harmonic transition-state theory on rev-vdW-DF2 predicts that the reaction Mo(C6H6)* → Mo* + C6H6* on Mo/N-terminated β-Mo2N(001) (remark: this method missed its lab check on barriers; DFT didn't follow the whole path) has a log₁₀ of the forward rate constant kf (s⁻¹) at 200 °C of 5.8, a log₁₀ of the forward rate constant kf (s⁻¹) at 300 °C of 6.8, a log₁₀ of the forward rate constant kf (s⁻¹) at 400 °C of 7.5 and a log10(k_rev/s⁻¹) at 300 °C, per site at unit coverages of 5.6.